Mg3NiO4 [Cm, monoclinic]
functional: r2SCANh
computed Eg (direct): 3.26 eV
calculated density: 3.45 g/cm³
formation energy ΔEcp relative to the most competing phases: 228 meV/atom

Tl2Ga2Se3S [Aea2, orthorhombic]
functional: r2SCAN meta-GGA
computed Eg (direct): 1.20 eV